First-principles data

* reaction O₂* → 2 O* on Ru(10-15) precovered with 1.2 dmbd per nm², 1.69 nm² cell, dmbd: 2,3-dimethylbutadiene: r2SCAN+rVV10//rev-vdW-DF2 (remark: the same calculation in rev-vdW-DF2 missed its lab check on clean surfaces' barriers) activation barrier for the back reaction starting from separately adsorbed products 3.99 eV